NiIrW$_{6}$ (Pm$\bar{3}$, No. 200), fixed Nb$_{6}$IrNi cell; OFR2; density of states within about 0.2 eV of the Fermi level 1.276 states/eV per atom
MoRu$_{4}$Nb (P$\bar{6}$m2, No. 187), fixed NbW$_{4}$Mo cell; PBEsol (remark: doubtful: the average over energy may be far from the value at the Fermi level itself, and can even change the other way); density of states within about 0.2 eV of the Fermi level 0.566 states/eV per atom